Computed values

At the GGA-PBEsol level, KSnP (#160) (remark: without LO-TO splitting) shows a highest optical phonon frequency at Γ of 301 cm-1.

According to PET-OMat-S (machine-learned potential), CoNi8 (I4/mmm) has a formation energy of -0.01 eV per atom.

At the LAK level, HgO2 (Pa-3) (at 10 GPa) shows a calculated band gap E_g of 0.18 eV.

According to GGA-PBEsol, LiGaO2 (I-42d) has a formation energy of -2.07 eV per atom.

According to r²SCAN, corundum-type V2O3 has a near-Fermi-level density of states (DOS, window half-width ≈ 0.2 eV) of 0.504 states/eV per atom, a spin polarization near the Fermi level of 100 % and a maximum atom-resolved spin moment of 1.659 μ_B. As measured, V2O3 (R-3c) has an ordered moment of 1.2 μB (for V).

At the r²SCAN level, KAg2SbSe4 (#121) (+1% biaxial strain in the (100) plane, other dimensions held) shows an energy difference ΔE with respect to the unstrained lattice of 1.028 meV atom⁻¹ and an average of the two in-plane principal stresses (tension taken as positive) of 0.588 GPa.

According to LDA, Ta3Pd (Pm-3n) has a volume of 16.6 Å³/atom.

At the GGA-PBEsol level, YSc3In2N6 (#156) shows a volume of 12.1 Å³/atom.

According to GGA-PBEsol, Nb4CN3 (#38) has a formation energy of -1.08 eV per atom.

At the rMS-RPBEl level, antiperovskite La3InN (remark: doubtful: it includes the strain energy of another functional's geometry) shows a formation energy of -0.87 eV per atom.

According to SCAN, Cd2GeSe4 (#82) has an electron effective mass of 0.14 mₑ.

According to HSE, SrIn5Pd2 (#71) has a calculated band gap E_g of 0.00 eV.